According to PBEsol on rescaled r2SCAN geometries, vacancy-trapped chlorine in W (Pm-3n) (most stable of the inequivalent W sites, vacancies equilibrated, in 1 bar of Cl2, assuming no compound precipitates) (remark: not checked against measurements) has a log₁₀ c_eq (dissolved Cl atoms per host atom, T = 100 °C) of -58.4, a log₁₀ c_eq (dissolved Cl atoms per host atom, T = 400 °C) of -34.2 and a log₁₀ c_eq (dissolved Cl atoms per host atom, T = 800 °C) of -22.8.

At the PBEsol on rescaled r2SCAN geometries level, Cl_i in WC (P-6m2) (Cl pushes one C aside and takes its lattice position, Cl2 atmosphere at 1 bar, barring compound formation) (remark: not checked against measurements; the small cell strains the interstitial, raising its energy) shows a log₁₀ c_eq (dissolved Cl atoms per host atom, T = 100 °C) of -115.7, a log₁₀ c_eq (dissolved Cl atoms per host atom, T = 400 °C) of -66.2 and a log₁₀ c_eq (dissolved Cl atoms per host atom, T = 800 °C) of -43.2.